NiWO4 (P2/c)
functional: r2SCAN+U
free path beyond which half of the heat is carried at 300 K by the Boltzmann equation in r2SCAN+U: 37.9 nm
share of the heat-carrying phonons' scattering that is by four-phonon collisions at 300 K by the Boltzmann equation in r2SCAN+U: 3.6 %
share of the lattice thermal conductivity in r2SCAN+U at 300 K that is left in grains of 50 nm: 54.5 %

ilmenite NiTiO3 (No. 148)
functional: r2SCAN+U
free path beyond which half of the heat is carried at 300 K by the Boltzmann equation in r2SCAN+U: 65.8 nm
share of the heat-carrying phonons' scattering that is by four-phonon collisions at 300 K by the Boltzmann equation in r2SCAN+U: 4.0 %

BaV4O9 (No. 13)
functional: r2SCAN+U
free path beyond which half of the heat is carried at 300 K by the Boltzmann equation in r2SCAN+U: 21.9 nm
share of the heat-carrying phonons' scattering that is by four-phonon collisions at 300 K by the Boltzmann equation in r2SCAN+U: 8.4 %

columbite CuNb2O6
functional: r2SCAN+U
free path beyond which half of the heat is carried at 300 K by the Boltzmann equation in r2SCAN+U: 19.6 nm
share of the heat-carrying phonons' scattering that is by four-phonon collisions at 300 K by the Boltzmann equation in r2SCAN+U: 6.9 %

SrCaCu2O4 (No. 123)
functional: r2SCAN+U
free path beyond which half of the heat is carried at 300 K by the Boltzmann equation in r2SCAN+U: 11.3 nm
share of the heat-carrying phonons' scattering that is by four-phonon collisions at 300 K by the Boltzmann equation in r2SCAN+U: 8.6 %
share of the lattice thermal conductivity in r2SCAN+U at 300 K that is left in grains of 50 nm: 67.5 %

ZnNi9O10 (No. 2)
functional: r2SCAN+U
free path beyond which half of the heat is carried at 300 K by the Boltzmann equation in r2SCAN+U: 89.2 nm
share of the heat-carrying phonons' scattering that is by four-phonon collisions at 300 K by the Boltzmann equation in r2SCAN+U: 5.9 %
rise in the lattice thermal conductivity in r2SCAN+U at 300 K with one isotope of each element: 2.6 %

Sr6MnSc(BO3)6 (No. 2)
functional: r2SCAN+U
free path beyond which half of the heat is carried at 300 K by the Boltzmann equation in r2SCAN+U: 27.4 nm
share of the heat-carrying phonons' scattering that is by four-phonon collisions at 300 K by the Boltzmann equation in r2SCAN+U: 5.2 %

CoPtAsO6 (No. 163)
functional: r2SCAN+U
free path beyond which half of the heat is carried at 300 K by the Boltzmann equation in r2SCAN+U: 65.2 nm
share of the heat-carrying phonons' scattering that is by four-phonon collisions at 300 K by the Boltzmann equation in r2SCAN+U: 2.9 %